First-principles data

ReSTe (F-43m), (001) surface, 5.1 Å film | PBE | surface energy: 0.51 J/m²
CdZnSeTe(11-20) surface (P3m1, trigonal), 8.5 Å film | revPBE (remark: doubtful: it includes the strain energy of another functional's geometry) | surface energy: 0.05 J/m²